| formula | space group | system | method | remark | result |
|---|---|---|---|---|---|
| monoclinic CdSn₂Se₂Te | C2 | - | LDA (VWN) | - | D(E) averaged from about 0.4 eV below to about 0.4 eV above EF 0.161 states/eV per atom |
| monoclinic WO₂ | P2₁/c | in the unit cell of HfO₂ | LDA | - | D(E) averaged from about 0.4 eV below to about 0.4 eV above EF 0.706 states/eV per atom |
| trigonal PbSi₇C₄Ge₄ | P3m1 | - | PBE | - | D(E) averaged from about 0.4 eV below to about 0.4 eV above EF 0.246 states/eV per atom |
| monoclinic W₃SnSe₃Te₅ | Pm | - | PBE+D3(BJ) | - | D(E) averaged from about 0.4 eV below to about 0.4 eV above EF 0.431 states/eV per atom |
| NiCo2Te4 | Fd-3m | - | PBE | - | D(E) averaged from about 0.4 eV below to about 0.4 eV above EF 0.420 states/eV per atom |
| hexagonal Mo₃ReS₈ | P6̄m2 | -1.5% (0001) biaxial strain | PBE+D3(BJ) | - | D(E) averaged from about 0.4 eV below to about 0.4 eV above EF 0.238 states/eV per atom; elastic strain energy 5.069 meV/atom; mean in-plane normal stress in the tension-positive convention -3.391 GPa |
| trigonal SnSi₂ | P3m1 | - | PBEsol | - | D(E) averaged from about 0.4 eV below to about 0.4 eV above EF 0.142 states/eV per atom |
| KYAu10 | P6/mmm | - | WC | - | D(E) averaged from about 0.4 eV below to about 0.4 eV above EF 0.387 states/eV per atom |
| tetragonal ZrV₂H₄ | I4₁/a | +3.6% (110) biaxial strain, out-of-plane dimension fixed | PBE | - | D(E) averaged from about 0.4 eV below to about 0.4 eV above EF 0.555 states/eV per atom; elastic strain energy 22.00 meV/atom; mean in-plane normal stress in the tension-positive convention 11.39 GPa |
| monoclinic Nb₃AsP₂ | Cm | 25% unlike-species pairs, Cm ordering | PBE | - | D(E) averaged from about 0.4 eV below to about 0.4 eV above EF 0.313 states/eV per atom; total energy with respect to the Cm configuration with 42% unlike-atom pairs -4.354 meV/atom |
| monoclinic Ti₃CN₂ | C2/m | Immm site ordering | r2SCAN | - | D(E) averaged from about 0.4 eV below to about 0.4 eV above EF 0.343 states/eV per atom; ΔE vs. C2/c order 1.563 meV/atom |
| orthorhombic Cu₆STe₅ | Pmm2 | - | r2SCAN | - | D(E) averaged from about 0.4 eV below to about 0.4 eV above EF 0.466 states/eV per atom |
| trigonal Hf₂WMo₃N₆ | P3m1 | -2.25% (0001) biaxial strain, out-of-plane dimension fixed | r2SCAN | - | D(E) averaged from about 0.4 eV below to about 0.4 eV above EF 0.319 states/eV per atom; elastic strain energy 25.61 meV/atom; mean in-plane normal stress in the tension-positive convention -18.05 GPa |
| tetragonal La₃FeAl₂O₉ | P4/mmm | -3% (001) biaxial strain | LDA | - | D(E) averaged from about 0.4 eV below to about 0.4 eV above EF 0.152 states/eV per atom; spin polarization P close to the Fermi level -39.80 % |
| Pt2Si | Pnma | - | PBE | - | D(E) averaged from about 0.4 eV below to about 0.4 eV above EF 0.150 states/eV per atom |
| InGaBSb3 | Cm | - | r2SCAN | - | D(E) averaged from about 0.4 eV below to about 0.4 eV above EF 0.086 states/eV per atom |
| trigonal W₂S₃Se | P3m1 | - | LDA | doubtful | D(E) averaged from about 0.4 eV below to about 0.4 eV above EF 0.377 states/eV per atom |
| BaSrRuTiO6 | I-4m2 | - | r2SCAN | - | D(E) averaged from about 0.4 eV below to about 0.4 eV above EF 0.208 states/eV per atom; spin polarization P close to the Fermi level -96.24 %; largest single-site spin moment (m_max) 1.134 μB |
| monoclinic TaBiP₂O₁₀ | Pm | in the unit cell of TaBiV₂O₁₀ | PBEsol | doubtful | D(E) averaged from about 0.4 eV below to about 0.4 eV above EF 0.327 states/eV per atom |
| Ti2ZrMoS8 | C2/m | - | LAK | - | D(E) averaged from about 0.4 eV below to about 0.4 eV above EF 0.376 states/eV per atom |
| hexagonal MgCr₆Al₂GaAs₃ | P6̄m2 | +1% (0001) biaxial strain, out-of-plane dimension fixed | TPSS | - | D(E) averaged from about 0.4 eV below to about 0.4 eV above EF 0.705 states/eV per atom |
| hexagonal W₂TaReS₈ | P6̄m2 | [112̄0] axis strained uniaxially by +1% | PBE+D3(BJ) | - | D(E) averaged from about 0.4 eV below to about 0.4 eV above EF 0.361 states/eV per atom; spin polarization P close to the Fermi level 12.45 %; largest single-site spin moment (m_max) 0.384 μB; elastic strain energy 0.906 meV/atom; axial stress under uniaxial loading (tensile positive) 1.597 GPa |
| Si3P4 | Fd-3m | - | PBE | doubtful | D(E) averaged from about 0.4 eV below to about 0.4 eV above EF 0.331 states/eV per atom |
| monoclinic Ti₂RuNiSi₂ | P2₁/m | - | r2SCAN | - | D(E) averaged from about 0.4 eV below to about 0.4 eV above EF 0.620 states/eV per atom |
| SnGeSe4 | P21/c | +1.6% uniaxial strain along [010] | PW91 | doubtful | D(E) averaged from about 0.4 eV below to about 0.4 eV above EF 0.209 states/eV per atom |
| orthorhombic In₃Na₅O₄ | Pmm2 | [010] axis strained uniaxially by +1% | r2SCAN | doubtful | D(E) averaged from about 0.4 eV below to about 0.4 eV above EF 0.119 states/eV per atom |
| monoclinic RuCo₂NiSi₈ | C2/m | -1% (010) biaxial strain | PBEsol | doubtful: the average over energy may be far from the value at the Fermi level itself, and can even change the other way | D(E) averaged from about 0.4 eV below to about 0.4 eV above EF 0.366 states/eV per atom |
| Re3MoO12 | P4/mmm | - | PBE | - | D(E) averaged from about 0.4 eV below to about 0.4 eV above EF 0.193 states/eV per atom |
| Cr2SeTe | Amm2 | - | LDA | - | D(E) averaged from about 0.4 eV below to about 0.4 eV above EF 0.666 states/eV per atom; largest single-site spin moment (m_max) 3.641 μB |
| rhombohedral Ru₂CoNiSi₈ | R3̄m | - | AM05 | - | D(E) averaged from about 0.4 eV below to about 0.4 eV above EF 0.387 states/eV per atom |
| tetragonal LaSb | I4/mmm | in the unit cell of NdSb | r2SCAN | - | D(E) averaged from about 0.4 eV below to about 0.4 eV above EF 0.134 states/eV per atom |
| hexagonal Ta₃AlC₂ | P6₃/mmc | +1% (0001) biaxial strain | RPBE | - | D(E) averaged from about 0.4 eV below to about 0.4 eV above EF 0.232 states/eV per atom |